Simulation summary

An O atom (bonded to 1 In, 1 Ga and 2 Zn; 3.69 Å from the defect) at interstitial H (charge -1; as H on metal; nearest metals Zn at 1.8 Å, In at 2.0 Å, Zn at 2.1 Å, Ga at 3.1 Å and Ga at 3.4 Å) in amorphous InGaZnO₄ generated with a cooling rate of 3 K/ps was studied in r²SCAN (remark: such values missed their lab check; a learned potential made the glass; usually not the lowest form at this charge; includes a lasting rearrangement of the glass), where its ¹⁷O NMR quadrupolar coupling parameter C_Q equals -2.29 MHz and its quadrupolar asymmetry parameter ηQ equals 0.80. The reaction O-H* + Ge2H6 → O-GeH2(GeH3)* + H2 on dried amorphous SiO₂ surface exposing strained Si sites (free OH density 1.4 nm⁻²) (simulation cell cross-section 1.45 nm²) was studied in r2SCAN+rVV10 (remark: one patch of a glass that a learned potential made; the slab has a lower form), where its H-H separation at the saddle point (bond formed in the reaction) equals 0.88 Å, its Ge–O separation at the saddle point for the bond that forms equals 2.21 Å, its O–H separation at the saddle point for the bond that breaks equals 1.41 Å, its Ge–H separation at the saddle point for the bond that breaks equals 1.86 Å and its lower bound on the magnitude of the imaginary vibrational frequency at the transition state equals 955 cm⁻¹.